Computed values

Calculations on trigonal SrRuTeO6 (No. 149) (-1.6% uniaxial strain parallel to [0001]) with hybrid DFT (HSE06) yield a mean transverse strain of 0.245 %.

With DFT (PBEsol), we obtain for La4N2S3 (C2/c) (+1.5% uniaxial strain along [010]) a calculated smallest direct gap of 1.705 eV.

Calculations on tetragonal PtAg2Cu4 (No. 139) with DFT (PBEsol) yield a volume of 14.8 Å³ per atom.

Calculations on MoSi2-type Au2Al (uniaxially strained by +1.6% along [110], zero transverse strain) with DFT (PBEsol) (remark: without LO-TO splitting) yield a top optical phonon of 200 cm⁻¹.

Calculations on tetragonal Na3LiO2 (No. 115) with rSCAN yield a calculated smallest direct gap of 3.019 eV.

Calculations on monoclinic Cs4SiGeS6 (No. 8) with DFT (r2SCAN) yield a calculated band gap of 2.95 eV.

Calculations on hexagonal Zr6CuSi2 (No. 189) with optB88-vdW yield a density of states within about 0.2 eV of the Fermi level of 1.131 states/eV per atom.

Calculations on tetragonal CaAg2Sn (No. 123) with DFT (r2SCAN) yield an energy of formation of -0.23 eV per atom.

Calculations on rhombohedral Ba2TlIO6 (No. 148) with DFT (PBEsol) yield a static permittivity of 19.7.

Calculations on cubic K3NbSe4 (No. 217) with DFT (LDA) yield a volume of 28.9 Å³ per atom.

With DFT (r2SCAN), we obtain for tetragonal Y4RuNi3 (No. 123) a density of 6.832 g/cm³, a mean distance to the nearest neighbour of 2.911 Å, a lattice constant a of 3.378 Å, a lattice constant c of 13.48 Å and a mean distance from the Ni site to its 8 nearest neighbours of 2.925 Å.

Calculations on tetragonal V2In (No. 139) with DFT (r2SCAN) yield a volume of 15.9 Å³ per atom.